Computed values

Compound, Symmetry, System, Theory, Remark, Result
Hf1 Si2 V1, "Pmmm, orthorhombic", -, DFT (PBE), -, density of states within about 0.2 eV of the Fermi level 0.712 states/eV per atom; mean Fermi velocity 4.054 10⁵ m/s; shear modulus (Hill average) 57.91 GPa; Young's modulus (Hill average) 152.7 GPa; Poisson's ratio (Hill average) 0.319; longitudinal speed of sound in a polycrystal 5.297 km/s
Cu1 In3, "P6_3/mmc, hexagonal", -, r2SCAN+D3(BJ), -, density of states within about 0.2 eV of the Fermi level 0.370 states/eV per atom
C1 Si1, "P6_3/mmc, hexagonal", -, PBEsol+D3(BJ), -, density of states within about 0.2 eV of the Fermi level 0.111 states/eV per atom
HfTa2N3, P-3m1, -, DFT (PBE), -, density of states within about 0.2 eV of the Fermi level 0.370 states/eV per atom
Cu3Au-type ScIr3, -, -, DFT (PBE), -, density of states within about 0.2 eV of the Fermi level 1.059 states/eV per atom; mean Fermi velocity 3.875 10⁵ m/s; shear modulus (Hill average) 114.2 GPa; Young's modulus (Hill average) 296.7 GPa; elastic constant C11 333.1 GPa; elastic constant C12 202.5 GPa
Bi4 P1, "I4/mmm, tetragonal", -, DFT (PBE), -, density of states within about 0.2 eV of the Fermi level 0.588 states/eV per atom
Ag1 In1 Li4 Si2, "R-3m, rhombohedral", with the lattice vectors of Li4AgInGe2, DFT (PBE), -, density of states within about 0.2 eV of the Fermi level 0.328 states/eV per atom
Hf1 N5 Ti2 Zr2, "C2/m, monoclinic", "+2% (001) biaxial strain, out-of-plane dimension fixed", DFT (PBE), -, "density of states within about 0.2 eV of the Fermi level 0.426 states/eV per atom; energy relative to the unstrained cell 15.91 meV/atom; mean in-plane stress, positive in tension 11.08 GPa"
Au2 La1, "P6/mmm, hexagonal", -, DFT (r2SCAN), -, density of states within about 0.2 eV of the Fermi level 0.741 states/eV per atom; mean Fermi velocity 4.758 10⁵ m/s
eta2-AlCu, C2/m, +2% biaxial strain in the (001) plane, DFT (PBEsol), -, "density of states within about 0.2 eV of the Fermi level 0.208 states/eV per atom; energy relative to the unstrained cell 7.275 meV/atom; mean in-plane stress, positive in tension 4.399 GPa"
rock-salt LuS, -, -, DFT (r2SCAN), -, density of states within about 0.2 eV of the Fermi level 0.405 states/eV per atom; mean Fermi velocity 9.601 10⁵ m/s
Co1 H3 Sn1, "Cmcm, orthorhombic", -, WC, -, density of states within about 0.2 eV of the Fermi level 0.391 states/eV per atom
Pb4SiGe3, Pm, -, SCAN, -, density of states within about 0.2 eV of the Fermi level 0.316 states/eV per atom
Fe1 Ni7, "Fm-3m, cubic", -, DFT (PBEsol), -, density of states within about 0.2 eV of the Fermi level 1.219 states/eV per atom; spin polarisation near the Fermi level -74.91 %; largest spin moment on one atom 2.775 μB
Al1 Fe2 Mo1, "Fm-3m, cubic", with the lattice vectors of CrFe2Al, revPBE, -, density of states within about 0.2 eV of the Fermi level 0.840 states/eV per atom; mean Fermi velocity 2.030 10⁵ m/s; spin polarisation near the Fermi level 81.51 %; largest spin moment on one atom 0.430 μB
Ga3 Ni5, "Cmmm, orthorhombic", uniaxial strain ε = -2% along [001], DFT (r2SCAN), -, "density of states within about 0.2 eV of the Fermi level 0.422 states/eV per atom; energy relative to the unstrained cell 2.029 meV/atom; uniaxial stress, positive in tension -3.020 GPa"
Ge1 Ni2, "P6_3/mmc, hexagonal", "+2% (0001) biaxial strain, out-of-plane dimension fixed", DFT (r2SCAN), -, density of states within about 0.2 eV of the Fermi level 0.629 states/eV per atom
MoP, P-6m2, -0.8% biaxial strain in the (0001) plane, DFT (r2SCAN), -, "density of states within about 0.2 eV of the Fermi level 0.361 states/eV per atom; mean Fermi velocity 6.553 10⁵ m/s; energy relative to the unstrained cell 2.317 meV/atom; mean in-plane stress, positive in tension -3.222 GPa"
Ir1 Li2 Zn1, "F-43m, cubic", -, optB86b-vdW, -, density of states within about 0.2 eV of the Fermi level 0.315 states/eV per atom; mean Fermi velocity 5.887 10⁵ m/s
S4 Sc2 Zn1, -, 2D sheet, DFT (PBEsol), doubtful, density of states within about 0.2 eV of the Fermi level 0.264 states/eV per atom
CrB-type VB, -, +1.5% (001) biaxial strain, DFT (PBEsol), -, density of states within about 0.2 eV of the Fermi level 0.323 states/eV per atom; mean Fermi velocity 3.775 10⁵ m/s
B3 Ga3 Gd1, "R3m, rhombohedral", -, DFT (r2SCAN), doubtful, density of states within about 0.2 eV of the Fermi level 0.343 states/eV per atom; spin polarisation near the Fermi level -18.67 %
C1 Ga2 O1, "P3m1, trigonal", pressure: 5 GPa, DFT (PBE), -, density of states within about 0.2 eV of the Fermi level 0.125 states/eV per atom
ordered Hf0.5Ti0.5N, "P4/mmm, tetragonal", -, RPBE+SOC, -, density of states within about 0.2 eV of the Fermi level 0.385 states/eV per atom; mean Fermi velocity 7.737 10⁵ m/s
InAlPBi, R3m, -, DFT (PBEsol), -, density of states within about 0.2 eV of the Fermi level 0.232 states/eV per atom; mean Fermi velocity 4.215 10⁵ m/s
Se2 Zr1, "Fm-3m, cubic", -, vdW-DF-cx, doubtful, density of states within about 0.2 eV of the Fermi level 0.486 states/eV per atom
Fe3Co2Ni, P-3m1, -, DFT (r2SCAN), -, density of states within about 0.2 eV of the Fermi level 1.136 states/eV per atom; spin polarisation near the Fermi level -75.58 %; largest spin moment on one atom 3.054 μB
N3 Ta2 W1, "P-6m2, hexagonal", -, DFT (PBEsol), -, density of states within about 0.2 eV of the Fermi level 0.364 states/eV per atom
Zr2InC MAX phase, P63/mmc, +1.5% biaxial strain in the (0001) plane, vdW-DF-cx, -, density of states within about 0.2 eV of the Fermi level 0.297 states/eV per atom
AgCuMn2P2, Pmm2, -, DFT-LDA, -, density of states within about 0.2 eV of the Fermi level 0.373 states/eV per atom; largest spin moment on one atom 2.581 μB
cubic Mg2Sn, -, with the lattice vectors of Mg2Pb, AM05, doubtful, density of states within about 0.2 eV of the Fermi level 0.103 states/eV per atom
hcp Ag, -, -1% (0001) biaxial strain, DFT (r2SCAN), -, "density of states within about 0.2 eV of the Fermi level 0.275 states/eV per atom; mean Fermi velocity 13.87 10⁵ m/s; mean in-plane stress, positive in tension -1.910 GPa"